Calculated properties

When the reactant complex of the gas-phase ligand exchange TaHCl4 + AlH3 → TaH2Cl3 + AlH2Cl (singlet) is calculated with ωB97X-D3(BJ), the Ta-Cl distance (bond that the reaction breaks) is 2.30 Å, the Ta-Cl Mayer bond order (bond that the reaction breaks) is 1.21, the Al-H distance (bond that the reaction breaks) is 1.72 Å, the Al-H Mayer bond order (bond that the reaction breaks) is 0.41, the Ta-H distance (bond that the reaction forms) is 1.90 Å and the Ta-H Mayer bond order (bond that the reaction forms) is 0.50.
We ran ωB97X-D3(BJ) on the gas-phase ligand-exchange reaction Ta(CH3)4Cl + Al(CH3)3 → Ta(CH3)5 + Al(CH3)2Cl and found that its Ta-Cl distance (reacting bond in the first reactant) is 2.36 Å, its Ta-Cl Mayer bond order (reacting bond in the first reactant) is 1.06, its Hirshfeld charge on the Ta in the first reactant is 0.72 e, its Al-C distance (reacting bond in the second reactant) is 1.96 Å, its Al-C Mayer bond order (reacting bond in the second reactant) is 1.05 and its Hirshfeld charge on the Al in the second reactant is 0.59 e.